According to DFT-r2SCAN, a Zn atom (bonded to 4 O; 2.69 Å from the defect) at an O vacancy (charge 0; the missing O was bonded to 1 Ga and 3 Zn; nearest metals Ga at 1.5 Å, Zn at 1.5 Å, Zn at 2.6 Å, Zn at 2.7 Å and Ga at 3.6 Å) in amorphous InGaZnO4 (remark: such values missed their lab check; a learned potential made the glass; the sign means little, as η is near 1) has a zinc-67 quadrupolar coupling C_Q of 27.8 MHz and an electric field gradient asymmetry parameter of 0.91.
According to LAK on r2SCAN geometries, a Zn atom (bonded to 4 O; 2.40 Å from the defect) at an O vacancy (charge 0; the missing O was bonded to 1 In and 3 Zn; nearest metals Zn at 1.7 Å, In at 1.9 Å, Zn at 2.1 Å, Zn at 2.4 Å and Zn at 3.2 Å) in amorphous In-Zn oxide (In:Zn = 1:3) (remark: such values missed their lab check; a learned potential made the glass; it may ionize in a larger cell; the sign means little, as η is near 1) has a zinc-67 quadrupolar coupling C_Q of -26.3 MHz.
According to LAK on r2SCAN geometries, a Zn atom (bonded to 3 O; to 4 O without the defect; 1.66 Å from the defect) at an O vacancy (charge 0; the missing O was bonded to 4 Zn; nearest metals Zn at 1.6 Å, Zn at 1.7 Å, Zn at 1.8 Å, Zn at 1.9 Å and Zn at 2.7 Å) in amorphous In-Ga-Zn-O (In:Ga:Zn = 1:3:6) (remark: such values missed their lab check; a learned potential made the glass) has a zinc-67 quadrupolar coupling C_Q of -19.8 MHz.